Simulation summary

Fe2Ga3 (P-3m1) by MACE-MPA-0 (machine-learned potential) (remark: without LO-TO splitting) → ω_max(Γ) 278 cm-1
Pd2Sc3Mg (P4/mmm) by MACE-MPA-0 (machine-learned potential) (remark: without LO-TO splitting) → ω_max(Γ) 234 cm-1